With MS2, we obtain for Li6CuAl in P-6m2 a density of states within about 0.4 eV of the Fermi level of 0.362 states/eV per atom.
With DFT-PBEsol, we obtain for a neutral Cu-on-Zr antisite defect in Ag1 Cu4 Zr1 in #216 (24-atom cell) a density of states within about 0.4 eV of the Fermi level of 0.476 states/eV per atom.
Calculations on the (110) facet of tetragonal CrB (4.1 Å film) with DFT (r2SCAN) yield a density of states within about 0.4 eV of the Fermi level of 0.631 states/eV per atom.
Calculations on Hf3 N4 Zr1 in #221 with DFT (r2SCAN) yield a density of states within about 0.4 eV of the Fermi level of 0.300 states/eV per atom and an energy of mixing from HfN and ZrN in the Fm-3m structure of 1.227 meV/atom.
With revTPSS, we obtain for a neutral Al-on-Mn antisite defect in C38-type MnAlGe (24-atom cell) a density of states within about 0.4 eV of the Fermi level of 0.428 states/eV per atom, a spin polarisation near the Fermi level of -22.59 %, a net spin moment of the cell of 11.88 μB and a largest spin moment on one atom of 2.152 μB.
Calculations on Cu3 Li1 in #139 with DFT-PBE yield a density of states within about 0.4 eV of the Fermi level of 0.323 states/eV per atom.
Calculations on a Cl substitutional on O (next to 4 Ni) in Au1 Ni1 O2 in #115 (25% Cl) with PBE+U yield a density of states within about 0.4 eV of the Fermi level of 0.368 states/eV per atom, a spin polarisation near the Fermi level of -20.84 %, a net spin moment of the cell of 2.785 μB and a largest spin moment on one atom of 1.366 μB.
Calculations on an I substitutional on Se in Pt2 S4 Se2 Ta1 in #164 (1 in 8) with PBE+D3(BJ) yield a density of states within about 0.4 eV of the Fermi level of 0.342 states/eV per atom.
Calculations on a neutral vacancy on the Co sublattice in Co1 Ge4 Ni1 in #166 (24-atom cell) with DFT-PBEsol yield a density of states within about 0.4 eV of the Fermi level of 0.437 states/eV per atom.
Calculations on a neutral Li-on-In antisite defect in In1 Li1 N4 Ta2 in #119 (32-atom cell) with DFT-PBEsol yield a density of states within about 0.4 eV of the Fermi level of 0.233 states/eV per atom.
Calculations on a W substitutional on Ti in C4 Hf3 Ti1 in #47 (1 in 4) with DFT-PBE yield a density of states within about 0.4 eV of the Fermi level of 0.194 states/eV per atom.
Calculations on Co1 Ge2 Pd1 Pt2 Si2 in #107 with DFT-PBE yield a density of states within about 0.4 eV of the Fermi level of 0.233 states/eV per atom.
With DFT-PBE, we obtain for a Pd substitutional on Ag (next to 10 Ag and 2 Al) in Ag1 Al1 in #10 (1 in 16) (remark: doubtful) a density of states within about 0.4 eV of the Fermi level of 0.305 states/eV per atom.
With PW91, we obtain for TiTaNbC3 in P3m1 a density of states within about 0.4 eV of the Fermi level of 0.325 states/eV per atom.
Calculations on a neutral vacancy on the Ti sublattice in Si4 Ta1 Ti1 in #22 (48-atom cell) with DFT (r2SCAN) yield a density of states within about 0.4 eV of the Fermi level of 0.279 states/eV per atom.
Calculations on La substituting for Sr (site 2 of 3) in Sr3ZrTiRuO9 in P3m1 (16.7% La) with revPBE yield a density of states within about 0.4 eV of the Fermi level of 0.212 states/eV per atom, a spin polarisation near the Fermi level of -68.71 %, a net spin moment of the cell of 2.984 μB and a largest spin moment on one atom of 1.081 μB.